DFT results

When Ga₂Si₂O₇ [P2₁/c, #14] is calculated with r2SCAN+rVV10, the CB to CB+1 separation ΔE at the CBM k-point is 2.12 eV, the smallest energy separation to the next band among states near the valence band maximum is 0.00 eV, the mh* along the lightest direction is 4.49 m_0, the mh* along the heaviest direction is 11.11 m_0, the depth of the highest opposite-spin valence state below the valence band maximum is 0.00 eV and the energy separation between the highest and second-highest valence bands at the VBM k-point is 0.02 eV.

We ran r2SCAN+rVV10 on In3AlO6 [R-3] and found that its CB to CB+1 separation ΔE at the CBM k-point is 3.77 eV, its smallest energy separation to the next band among states near the valence band maximum is 0.04 eV, its mh* along the lightest direction is 3.26 m_0, its mh* along the heaviest direction is 4.20 m_0, its depth of the highest opposite-spin valence state below the valence band maximum is 0.00 eV and its energy separation between the highest and second-highest valence bands at the VBM k-point is 0.26 eV.

We ran r2SCAN on ZnBeSi2N4 [Pc] and found that its CB to CB+1 separation ΔE at the CBM k-point is 1.33 eV, its smallest energy separation to the next band among states near the valence band maximum is 0.00 eV, its mh* along the lightest direction is 0.85 m_0, its mh* along the heaviest direction is 3.79 m_0, its depth of the highest opposite-spin valence state below the valence band maximum is 0.00 eV and its energy separation between the highest and second-highest valence bands at the VBM k-point is 0.01 eV.

When layered alpha-LiAlO₂ is calculated with r2SCAN+rVV10, the CB to CB+1 separation ΔE at the CBM k-point is 1.85 eV, the smallest energy separation to the next band among states near the valence band maximum is 0.06 eV, the mh* along the lightest direction is 0.89 m_0, the mh* along the heaviest direction is 4.11 m_0, the depth of the highest opposite-spin valence state below the valence band maximum is 0.00 eV and the energy separation between the highest and second-highest valence bands at the VBM k-point is 0.38 eV.

We ran r2SCAN+rVV10 on ZnZrNb₂O₈ [P2, #3] and found that its CB to CB+1 separation ΔE at the CBM k-point is 0.26 eV, its smallest energy separation to the next band among states near the valence band maximum is 0.17 eV, its mh* along the lightest direction is 2.34 m_0, its mh* along the heaviest direction is 9.35 m_0, its depth of the highest opposite-spin valence state below the valence band maximum is 0.00 eV and its energy separation between the highest and second-highest valence bands at the VBM k-point is 0.38 eV.

When MgTe₂O₅ [Pbcn, #60] is calculated with r2SCAN, the CB to CB+1 separation ΔE at the CBM k-point is 0.60 eV, the smallest energy separation to the next band among states near the valence band maximum is 0.31 eV, the mh* along the lightest direction is 0.35 m_0, the mh* along the heaviest direction is 1.53 m_0, the depth of the highest opposite-spin valence state below the valence band maximum is 0.00 eV and the energy separation between the highest and second-highest valence bands at the VBM k-point is 0.53 eV.

When InGaO₃ II is calculated with r2SCAN+rVV10, the CB to CB+1 separation ΔE at the CBM k-point is 2.37 eV, the smallest energy separation to the next band among states near the valence band maximum is 0.01 eV, the mh* along the lightest direction is 1.51 m_0, the mh* along the heaviest direction is 4.09 m_0, the depth of the highest opposite-spin valence state below the valence band maximum is 0.00 eV and the energy separation between the highest and second-highest valence bands at the VBM k-point is 0.29 eV.

We ran r2SCAN on SrZn₄O₅ [P6₃mc, #186] and found that its CB to CB+1 separation ΔE at the CBM k-point is 0.33 eV, its smallest energy separation to the next band among states near the valence band maximum is 0.00 eV, its mh* along the lightest direction is 1.39 m_0, its depth of the highest opposite-spin valence state below the valence band maximum is 0.00 eV and its energy separation between the highest and second-highest valence bands at the VBM k-point is 0.00 eV.

We ran r2SCAN on BaB₂Se₆ [Cmce, #64] and found that its CB to CB+1 separation ΔE at the CBM k-point is 0.33 eV, its smallest energy separation to the next band among states near the valence band maximum is 0.32 eV, its mh* along the lightest direction is 0.51 m_0, its mh* along the heaviest direction is 1.38 m_0, its depth of the highest opposite-spin valence state below the valence band maximum is 0.00 eV and its energy separation between the highest and second-highest valence bands at the VBM k-point is 0.44 eV.

When CsPrS₂ [R3̄m, #166] is calculated with r2SCAN, the CB to CB+1 separation ΔE at the CBM k-point is 2.54 eV, the smallest energy separation to the next band among states near the valence band maximum is 0.00 eV, the mh* along the lightest direction is 0.81 m_0, the mh* along the heaviest direction is 3.99 m_0, the depth of the highest opposite-spin valence state below the valence band maximum is 0.00 eV and the energy separation between the highest and second-highest valence bands at the VBM k-point is 0.00 eV.

We ran r2SCAN+rVV10 on Ba₂In₂O₅ [Ima2, #46] and found that its CB to CB+1 separation ΔE at the CBM k-point is 2.51 eV, its smallest energy separation to the next band among states near the valence band maximum is 0.54 eV, its mh* along the lightest direction is 0.43 m_0, its depth of the highest opposite-spin valence state below the valence band maximum is 0.00 eV and its energy separation between the highest and second-highest valence bands at the VBM k-point is 0.61 eV.

We ran r2SCAN+rVV10 on CdAlSbTe [R3m, #160] and found that its CB to CB+1 separation ΔE at the CBM k-point is 0.45 eV, its smallest energy separation to the next band among states near the valence band maximum is 0.00 eV, its mh* along the lightest direction is 0.31 m_0, its mh* along the heaviest direction is 1.15 m_0, its depth of the highest opposite-spin valence state below the valence band maximum is 0.00 eV and its energy separation between the highest and second-highest valence bands at the VBM k-point is 0.00 eV.